Calculated properties

## HfTiAg10 [I4/mmm], +0.5% uniaxial strain along [001]
DFT-r2SCAN results
mean transverse strain ε_trans: -0.212 %

## Nb5WCo4 [P4/mmm], +1.5% uniaxial strain along [001]
DFT-r2SCAN results
mean transverse strain ε_trans: -0.451 %

## Mg3ZnV2O8 [R-3m], -2.4% uniaxial strain along [0001]
DFT-r2SCAN results
mean transverse strain ε_trans: 0.692 %

## RhPd [I41/amd], +1% uniaxial strain along [001]
DFT-r2SCAN results
mean transverse strain ε_trans: -0.353 %

## cadmoselite (CdSe), -1.2% uniaxial strain along [1-100]
DFT-HSE06 results
mean transverse strain ε_trans: 0.417 %

## MnFe4Co4Ni [P4mm], -1.5% uniaxial strain along [110]
DFT-PBEsol results
mean transverse strain ε_trans: -0.319 %

## Hf2Ge [I4/mcm], +0.5% uniaxial strain along [001]
DFT-r2SCAN results
mean transverse strain ε_trans: -0.106 %

## BaSrTl2I6 [R3], +1.5% uniaxial strain along [0001]
DFT-r2SCAN results
mean transverse strain ε_trans: -0.574 %

## Cd5MgSe4Te2 [P3m1], -0.8% uniaxial strain along [11-20]
DFT-HSE06 results
mean transverse strain ε_trans: 0.269 %

## ThBi [R-3m], +2% uniaxial strain along [0001]
DFT-PBEsol results
mean transverse strain ε_trans: -0.883 %

## Nb3Mo3PbGe [R3], +1% uniaxial strain along [0001]
DFT-r2SCAN results
mean transverse strain ε_trans: -0.313 %

## CoPt2Ni3Si6 [P4mm], +0.5% uniaxial strain along [110]
DFT-r2SCAN results
mean transverse strain ε_trans: -0.092 %

## γ-CuTi-type TiAg, -0.8% uniaxial strain along [110]
DFT-r2SCAN results
mean transverse strain ε_trans: 0.319 %

## MnFeNi4Ga2 [P4/mmm], +2% uniaxial strain along [001]
DFT-r2SCAN results
mean transverse strain ε_trans: -0.865 %

## BaCaMnCoO5 [I4/mmm], -1% uniaxial strain along [001]
DFT-r2SCAN results
mean transverse strain ε_trans: 0.268 %

## LaCo2B2 [I4/mmm], -1.5% uniaxial strain along [001]
DFT-r2SCAN results
mean transverse strain ε_trans: 0.305 %

## tetragonal TiIr, -0.8% uniaxial strain along [110]
DFT-r2SCAN results
mean transverse strain ε_trans: 0.300 %

## L10 TiRh, +3% uniaxial strain along [001]
DFT-r2SCAN results
mean transverse strain ε_trans: -1.028 %

## In2Ga2N3As [P3m1], +0.8% uniaxial strain along [0001]
DFT-r2SCAN results
mean transverse strain ε_trans: -0.208 %

## Co3Ni4 [I4/mmm], +0.8% uniaxial strain along [001]
DFT-PBEsol results
mean transverse strain ε_trans: -0.276 %

## Sr3Bi2Se6 [R-3m], +1.2% uniaxial strain along [1-100]
r²SCAN+D3(BJ) results
mean transverse strain ε_trans: -0.368 %

## SiO2 [P6_322], -2.4% uniaxial strain along [0001]
DFT-HSE06 results
mean transverse strain ε_trans: 0.834 %

## Eu2O2Se [P-3m1], +3% uniaxial strain along [11-20]
DFT-PBEsol results
mean transverse strain ε_trans: -0.982 %

## YSc4N5 [R-3m], -2% uniaxial strain along [1-100]
DFT-r2SCAN results
mean transverse strain ε_trans: 0.405 %

## Ba2SrI6 [P-62m], +0.8% uniaxial strain along [11-20]
DFT-HSE06 results
mean transverse strain ε_trans: -0.293 %

## Nb5Ir4Pd [P4/mmm], -2% uniaxial strain along [001]
DFT-r2SCAN results
mean transverse strain ε_trans: 0.631 %

## layered hexagonal MgMoN2, +0.5% uniaxial strain along [11-20]
DFT-HSE06 results
mean transverse strain ε_trans: -0.096 %

## CdHg3S4 [R3m], +2.4% uniaxial strain along [11-20]
DFT-r2SCAN results
mean transverse strain ε_trans: -0.930 %

## NaLiB2C2 [P-6m2], +1% uniaxial strain along [0001]
DFT-r2SCAN results
mean transverse strain ε_trans: 0.001 %

## Sc8Fe3RuPd4 [I4/mmm], -0.5% uniaxial strain along [001]
DFT-r2SCAN results
mean transverse strain ε_trans: 0.130 %

## Sr3Cr2O8 [R-3m], +1.5% uniaxial strain along [0001]
DFT-r2SCAN results
mean transverse strain ε_trans: -0.529 %

## Fe5Pt4Ni [P4/mmm], +1.5% uniaxial strain along [001]
DFT-PBEsol results
mean transverse strain ε_trans: -0.442 %